1. FeMn2CGa (P4/mmm): PET-OMat-S (machine-learned potential) cell volume per atom 10.9 Å³ per atom